Formula, Case, Functional, Remark, "EB(Ir 4f7/2) (EF = 0, calibrated to one experimental line) [eV]", Ir 4f7/2 core-level shift with respect to the substrate line [eV]
clean Ir(111) surface, "surface Ir atom (bonded to 9 Ir, and to N of the adsorbate; 0.1 Å above the adsorbate-free surface's top heavy atom; one of 2 alike) beside intact adsorbed benzotriazole, areal coverage of 0.98 per square nanometer", PBEsol ΔSCF on r2SCAN+rVV10 geometries, "its lab check passed, but had no case like this", 60.57, -0.24